DFT results

At the DFT (r2SCAN) level, interstitial Al in sinoite (Si2ON2) shows a nearest-neighbor Al-O distance (charge state +3) of 2.03 angstrom, a nearest-neighbor Al-O distance (charge state +2) of 2.01 angstrom, a nearest-neighbor Al-O distance (charge state +1) of 2.17 angstrom, a nearest-neighbor Al-O distance (charge state -2) of 1.74 angstrom and a nearest-neighbor Al-O distance (charge state -3) of 1.74 angstrom.

At the DD-RSH-CAM level, interstitial Al in ferroelectric TaLiO3 [R3c, no. 161] (remark: the guest may have taken a host atom's site; this charge state isn't settled) shows a nearest-neighbor Al-O distance (charge state +3) of 1.89 angstrom and a nearest-neighbor Al-O distance (charge state +2) of 1.85 angstrom.

At the DFT (r2SCAN) level, interstitial Al in alpha-NbO2 [I4_1/a, no. 88] (remark: this charge state isn't settled) shows a nearest-neighbor Al-O distance (charge state +3) of 1.79 angstrom.

According to DFT (r2SCAN), Al on Ti's site in rhombohedral BaTiO3 [R3m] has a nearest-neighbor Al-O distance (charge state +1) of 1.81 angstrom, an off-center displacement of Al (charge state +1) of 0.23 angstrom, a nearest-neighbor Al-O distance (charge state 0) of 1.87 angstrom and an off-center displacement of Al (charge state 0) of 0.19 angstrom.

According to hybrid DFT (HSE06), an Al-for-Zr substitution in ordered Hf0.5Zr0.5O2 [P2_1, no. 4] (chemically ordered alloy) has a nearest-neighbor Al-O distance (charge state +1) of 1.83 angstrom, an off-center displacement of Al (charge state +1) of 0.46 angstrom, a nearest-neighbor Al-O distance (charge state -1) of 1.90 angstrom and an off-center displacement of Al (charge state -1) of 0.26 angstrom.

At the DD-RSH-CAM level, interstitial Al in α-TeO2 (remark: this charge state isn't settled) shows a nearest-neighbor Al-O distance (charge state +3) of 1.72 angstrom and a nearest-neighbor Al-O distance (charge state +1) of 1.71 angstrom.

According to hybrid DFT (HSE06), interstitial Al in cassiterite (SnO2) has a nearest-neighbor Al-O distance (charge state +3) of 1.79 angstrom.

According to hybrid DFT (HSE06), an Al-for-Ti substitution in tausonite (TiSrO3) (remark: this charge state isn't settled) has a nearest-neighbor Al-O distance (charge state +1) of 1.79 angstrom, an off-center displacement of Al (charge state +1) of 0.25 angstrom, a nearest-neighbor Al-O distance (charge state -1) of 1.94 angstrom and an off-center displacement of Al (charge state -1) of 0.00 angstrom.

At the DD-RSH-CAM level, an Al-for-Zr substitution in ferroelectric orthorhombic ZrO2 shows a nearest-neighbor Al-O distance (charge state +1) of 1.82 angstrom, an off-center displacement of Al (charge state +1) of 0.48 angstrom, a nearest-neighbor Al-O distance (charge state -1) of 1.89 angstrom and an off-center displacement of Al (charge state -1) of 0.25 angstrom.

According to hybrid DFT (HSE06), interstitial Al in anatase TiO2 [I41/amd] has a nearest-neighbor Al-O distance (charge state +3) of 1.81 angstrom.

According to hybrid DFT (HSE06), an Al-for-Zr substitution in TiZrPb2O6 [R3m, no. 160] has a nearest-neighbor Al-O distance (charge state +3) of 1.80 angstrom, an off-center displacement of Al (charge state +3) of 0.28 angstrom, a nearest-neighbor Al-O distance (charge state -1) of 1.86 angstrom and an off-center displacement of Al (charge state -1) of 0.18 angstrom.

At the DFT (r2SCAN) level, Al on Ce's site in ceria (CeO2) [Fm-3m] shows a nearest-neighbor Al-O distance (charge state +3) of 1.83 angstrom, an off-center displacement of Al (charge state +3) of 0.95 angstrom, a nearest-neighbor Al-O distance (charge state +2) of 1.84 angstrom, an off-center displacement of Al (charge state +2) of 0.87 angstrom, a nearest-neighbor Al-O distance (charge state +1) of 1.89 angstrom and an off-center displacement of Al (charge state +1) of 0.75 angstrom.